Simulation summary

formula  symmetry  theory  magnetic moment per atom [μB/atom]
Pd3Cs2S4  Fmmm, #69  GGA-PBEsol  0.0